First-principles data

Q: What does r2SCAN+rVV10 give for AgCTeO3F3 (space group R-3)?
A: The mass per unit volume is 3.83 g/cm^3, the energy above the lowest-energy combination of other phases is 594 meV/atom and the energy of cohesion is 3.71 eV/atom.

Q: What does r²SCAN give for La3Ru8B6 (space group Fmmm)?
A: The mass per unit volume is 8.98 g/cm^3, the energy above the lowest-energy combination of other phases is 42 meV/atom, the energy of cohesion is 6.32 eV/atom and the D(EF) is 0.70 per eV per atom.